Calculated properties

| Formula | Symmetry | System | Method | Remark | Result |
|---|---|---|---|---|---|
| TaCuGaAl | No. 47 | neutral Cu on the Ta site, periodic cell with 32 atoms | r²SCAN+SOC | - | density of states within about 0.4 eV of the Fermi level 0.267 states/eV per atom |
| BaZnP2O7 | No. 2 | Ga replacing Zn, 1-in-4 replacement | optPBE-vdW | doubtful: it includes the strain energy of another functional's geometry | substitution energy 1.42 eV |
| K2Li3I5 | No. 12 | neutral Li vacancy (6-fold site), periodic cell with 30 atoms | RS-DDH | doubtful | net spin moment of the cell 1 μB |
| Sc3Co2In4 | No. 174 | Fe replacing Co (6-fold site), 1-in-6 replacement | SOGGA11 | doubtful: it includes the strain energy of another functional's geometry | substitution energy 0.43 eV |
| Cs2HgClBr3(100) | No. 71 | 5.4 Å thick layer | BEEF-vdW | - | electron affinity 3.88 eV |
| SnSb2Te4 | R-3m | P substituting for Sb, 1 in 8 | r²SCAN+rVV10 | - | lattice constant a 4.307 Å; lattice constant c 42.06 Å; mean distance from the doped site to its 6 nearest neighbours 2.970 Å; change in volume per atom -1.225 % |
| HfO2(010) | No. 31 | 10.2 Å thick layer | r²SCAN-L | - | ionization energy 7.78 eV |
| ScHf3Al8 | No. 156 | neutral Sc on the Hf site (next to 12 Al, 3 Hf and 1 Sc), periodic cell with 36 atoms | r²SCAN | - | density of states within about 0.4 eV of the Fermi level 0.403 states/eV per atom |